Formula, Space group, Theory, Remark, Result
ScSnF5·H2O, No. 8, HSE, -, calculated E_g^dir 5.43 eV
LiBaAgSiS4, No. 82, r²SCAN, -, calculated E_g^dir 2.37 eV
Ho2Si2O7, No. 14, HSE, 4f levels left out, calculated E_g^dir 6.90 eV; calculated band gap including spin-orbit coupling 6.86 eV
Ag2SiSe3, No. 44, HSE, -, calculated E_g^dir 0.68 eV; calculated band gap including spin-orbit coupling 0.59 eV
HgCd(SH)SCl, No. 11, HSE06+D3, -, calculated E_g^dir 2.23 eV; calculated band gap including spin-orbit coupling 2.22 eV; crystal density 5.10 g/cm³; decomposition energy ΔE_d (compound minus competing phases) 46 meV/atom
LiBeNbO3, P3m1, HSE, -, calculated E_g^dir 2.92 eV; calculated band gap including spin-orbit coupling 2.87 eV
YAl3C3, No. 62, HSE, -, calculated E_g^dir 0.93 eV; calculated band gap including spin-orbit coupling 0.77 eV
Na3V(SO4)3, No. 148, HSE, -, calculated E_g^dir 3.13 eV